Calculated properties

| Formula | Space group | Case | Method | Remark | Result |
|---|---|---|---|---|---|
| beta-Si3N4 | - | complex formed by C at the Si position and B at the Si position (C(Si)–B(Si)), charge 0, C1 symmetry, local vibrational mode: the 3rd highest of 5, in a phonon gap | RPBE at r2SCAN's lattice | its lab check passed, but had no case like this | mode frequency (harmonic) 827 cm^-1 |
| amorphous SiO2 with a surface OH density of 4.1 nm⁻² | - | band of the bend of OH bonded to Si (mixed with the Si-O stretch of OH bonded to Si; motion of the slab's own bonds; the lower in wavenumber of 2 such; one mode per cell) at the reacting site before the step O-H* + SiPh(OMe)3 → O-SiPh(OMe)2* + MeOH, cell area 1.5 nm² | DFT (PBEsol) | such values missed their lab check in r2SCAN+rVV10; one small patch, and a learned potential made the glass; less sure, as it couples to atoms that were held | harmonic normal-mode frequency 812 cm^-1 |
| 4H-SiC | P63mc | Al on Si's site next to O on C's site, 4H polytype, charge -1, C1 symmetry, local vibrational mode: the only one, mainly a stretch of Si-O, in a phonon gap | DFT (r2SCAN) | its lab check passed, but had no case like this; the structure may be metastable in r2SCAN | mode frequency (harmonic) 718 cm^-1 |
| hydroxylated α-Al2O3(0001) surface with 15.3 bridging OH groups per nm² | - | band of the Si-Cl stretch of Cl bonded to Si (mixed with the motion of the slab's own bonds; one mode per cell) at the reacting site after the step O-H* + SiH2Cl2 → O-SiH2Cl* + HCl, cell area 1.4 nm² | rev-vdW-DF2 | such values missed their lab check in r2SCAN+rVV10; the product may have lower forms; less sure, as it couples to atoms that were held | harmonic normal-mode frequency 472 cm^-1 |
| B4 ZnO | - | complex formed by N at the O position and Al at the Zn position (N(O)–Al(Zn)), charge 0, Cs symmetry, local vibrational mode: the 3rd highest of 9 | DFT (r2SCAN) | its lab check passed, but had no case like this | mode frequency (harmonic) 651 cm^-1 |
| hydroxylated monoclinic HfO2(-111), with 2.3 terminal OH and 2.3 bridging OH per nm² | - | band of the scissor of CH2 bonded to C and Zn (one mode per cell) at the reacting site after the step O-H* + ZnEt2 → O-ZnEt* + C2H6, 1.3 nm² cell | r2SCAN+rVV10 | such values missed their lab check in r2SCAN+rVV10; the product may have lower forms | harmonic normal-mode frequency 1446 cm^-1 |
| monoclinic ZrO2 | - | complex formed by Mg at the Zr position and C at the O position (Mg(Zr)–C(O)), charge +4, at a 3-fold site of O, C1 symmetry, local vibrational mode: the highest of 3 | HSE06 at r2SCAN's lattice | its lab check passed, but had no case like this | mode frequency (harmonic) 1665 cm^-1 |
| gaseous PbH3 | - | name: lead trihydride | ωB97X-D3(BJ) | - | harmonic wave number ν̃ of vibration 1 of 6 in order of increasing energy 644 cm^-1; harmonic wave number ν̃ of vibration 2 of 6 in order of increasing energy 645 cm^-1; harmonic wave number ν̃ of vibration 3 of 6 in order of increasing energy 655 cm^-1; harmonic wave number ν̃ of vibration 4 of 6 in order of increasing energy 1762 cm^-1; harmonic wave number ν̃ of vibration 5 of 6 in order of increasing energy 1824 cm^-1; harmonic wave number ν̃ of vibration 6 of 6 in order of increasing energy 1824 cm^-1 |
| CuAu-type In0.5Ga0.5As | - | complex formed by H at an interstitial site and Si at the Ga position (H(i)–Si(Ga)), In and Ga in alternate (001) planes (the real alloy is mostly random), charge 0, Cs symmetry, local vibrational mode: the 2nd highest of 5, a bend or wag of H across its bond to Si | HSE06 at r2SCAN's lattice | - | vibrational wavenumber in the harmonic approximation using a cell with 64 sites and a single k point 898 cm^-1 |
| gaseous GaOI⁻ | - | doublet, anion of: iodooxogallium | ωB97X-D3(BJ) | - | harmonic wave number ν̃ of vibration 1 of 3 in order of increasing energy 113 cm^-1; harmonic wave number ν̃ of vibration 2 of 3 in order of increasing energy 181 cm^-1; harmonic wave number ν̃ of vibration 3 of 3 in order of increasing energy 788 cm^-1 |
| gaseous OsF2 | - | name: osmium difluoride | ωB97X-D3(BJ) | - | harmonic wave number ν̃ of vibration 1 of 4 in order of increasing energy 151 cm^-1; harmonic wave number ν̃ of vibration 2 of 4 in order of increasing energy 152 cm^-1; harmonic wave number ν̃ of vibration 3 of 4 in order of increasing energy 656 cm^-1; harmonic wave number ν̃ of vibration 4 of 4 in order of increasing energy 662 cm^-1 |
| ordered Hf0.5Zr0.5O2 | Pc, No. 7 | N at an interstitial site (N(i)), polar orthorhombic phase, Hf and Zr in alternate (001) planes, charge -1, at a 3-fold site of O, C1 symmetry, local vibrational mode: the only one, mainly a stretch of O-N | DFT (r2SCAN) | its lab check passed, but had no case like this | mode frequency (harmonic) 921 cm^-1; ν̃_harm (¹⁴N → ¹⁵N at the defect's N) 906 cm^-1; ¹⁸O-labelled mode wavenumber in the harmonic approximation (label replacing one ¹⁶O at 1.47 Å from the N of the defect) 897 cm^-1 |
| diamond cubic Si | - | complex formed by C at an interstitial site and a substitutional Te impurity (C(i)–Te(Si)), charge +2, C1 symmetry, local vibrational mode: the 2nd highest of 5 | DFT (r2SCAN) | - | mode frequency (harmonic) 710 cm^-1; vibrational wavenumber in the harmonic approximation using a cell with 64 sites and a single k point 716 cm^-1; ω_harm (¹²C → ¹³C at the defect's C) 691 cm^-1 |
| gaseous InOBr | - | name: bromooxoindium | ωB97X-D3(BJ) | - | harmonic wave number ν̃ of vibration 1 of 4 in order of increasing energy 124 cm^-1; harmonic wave number ν̃ of vibration 2 of 4 in order of increasing energy 125 cm^-1; harmonic wave number ν̃ of vibration 3 of 4 in order of increasing energy 287 cm^-1; harmonic wave number ν̃ of vibration 4 of 4 in order of increasing energy 826 cm^-1 |
| H-saturated Si0.5Ge0.5(100)-(2×1) with one H per dimerized surface atom | - | gain peak (mostly the antisymmetric C-H stretch of CH3 bonded to N; the lower in wavenumber of 2 such) in the infrared difference spectrum (after less before, reacting groups only, field normal to the surface, 20 cm-1 line width) of the step Si-H* + Hf(NMe2)4 → Si-Hf(NMe2)3* + HNMe2, cell area 1.2 nm² | r2SCAN+rVV10 | one random arrangement of the alloy; the product may have lower forms | harmonic normal-mode frequency 2985 cm^-1 |
| clean AlAs(110) | - | gain peak (mostly the symmetric C-H stretch of CH3 bonded to C) in the infrared difference spectrum (after less before, reacting groups only, field normal to the surface, 20 cm-1 line width) of the step AsH2C(CH3)3(g) → AsHC(CH3)3* + H* (at two bonded surface atoms (bare Al and bare As)), cell area 1.4 nm² | r2SCAN+rVV10 | the product may have lower forms | harmonic normal-mode frequency 2988 cm^-1 |
| gaseous SbOCl2 | - | name: dichlorooxoantimony | ωB97X-D3(BJ) | - | harmonic wave number ν̃ of vibration 1 of 6 in order of increasing energy 136 cm^-1; harmonic wave number ν̃ of vibration 2 of 6 in order of increasing energy 145 cm^-1; harmonic wave number ν̃ of vibration 3 of 6 in order of increasing energy 164 cm^-1; harmonic wave number ν̃ of vibration 4 of 6 in order of increasing energy 380 cm^-1; harmonic wave number ν̃ of vibration 5 of 6 in order of increasing energy 396 cm^-1; harmonic wave number ν̃ of vibration 6 of 6 in order of increasing energy 590 cm^-1 |
| zinc blende InP | - | N at the P position (N(P)), charge 0, Td symmetry, local vibrational mode: the only one, 3-fold degenerate | DFT (r2SCAN) | - | mode frequency (harmonic) 435 cm^-1; vibrational wavenumber in the harmonic approximation using a cell with 64 sites and a single k point 440 cm^-1; ν̃_harm (¹⁴N → ¹⁵N at the defect's N) 421 cm^-1 |
| clean Si0.25Ge0.75(001)-2×1 | - | band of the symmetric Ge-H stretch of GeH3 bonded to Si (one mode per cell) at the reacting site after the step GeH4(g) → GeH3* + H* (at the two atoms of one dimer (bare Si and bare Si)), cell area 2.5 nm² | DFT (PBEsol) | the product may have lower forms | harmonic normal-mode frequency 2058 cm^-1 |
| AlN(10-10), with one NH2 on each top Al and one H on each top N | - | band of the rock of NH2 bonded to Al (mixed with the Al-N stretch of NH2 bonded to Al; motion of the slab's own bonds; 7 modes per cell) at the reacting site before the step N-H* + HfCl4 → N-HfCl3* + HCl, 0.9 nm² cell | DFT (PBEsol) | - | intensity-weighted centroid of the harmonic frequencies 735 cm^-1 |
| β-Ga2O3 | - | complex formed by H at an interstitial site and Ge at the Ga position (H(i)–Ge(Ga)), charge 0, at a 4-fold site of Ga, C1 symmetry, local vibrational mode: the highest of 3, mainly a stretch of Ge-H | RPBE at r2SCAN's lattice | - | mode frequency (harmonic) 1953 cm^-1 |
| Ge(100)-2×1 saturated with one OH and one H per dimer (OH groups aligned on one side of the row) | - | gain peak (mostly the antisymmetric deformation of CH3 bonded to Si) in the infrared difference spectrum (after less before, reacting groups only, field normal to the surface, 20 cm-1 line width) of the step O-H* + SiMe3(NMe2) → O-SiMe3* + HNMe2, cell area 1.3 nm² | r2SCAN+rVV10 | the product may have lower forms | harmonic normal-mode frequency 1442 cm^-1 |